DFT results

Ba1 Cu1 S3 Sc1 [Cmcm]; PET-MAD-S 1.6 (machine-learned potential); enthalpy of formation -1.94 eV atom⁻¹
Al1 Ga7 S3 Se5 [P3m1], +6.75% shear strain between [1-100] and [11-20]; r²SCAN+D3(BJ); orientationally averaged effective hole mass (harmonic average) 0.423 m_e; strain energy per atom 13.46 meV per atom; τ$_{shear}$ 2.746 GPa
ZrCo5 [P6/mmm]; HSE06 (remark: doubtful: the run may have ended in a false, metastable or unconverged electronic or spin state); energy difference ΔE with respect to the F-43m phase 55.80 meV per atom
Mg1 Mn1 O8 W2 [P2], spins up-up-down; PBEsol; calculated VBM–CBM gap 1.07 eV
Co4 In1 Pt5 [P4/mmm]; LDA; magnetic moment per atom 0.86 Bohr magnetons per atom
Xe [Im-3m]; LDA (VWN); conduction-band effective mass 0.45 m_e
Ba6 P5 Sb1 [P31m]; HSE06; calculated minimum vertical band gap 1.271 eV
In4 Mn1 Rh2 [P4/mmm]; BLYP (remark: doubtful: it includes the strain energy of another functional's geometry); enthalpy of formation -0.12 eV atom⁻¹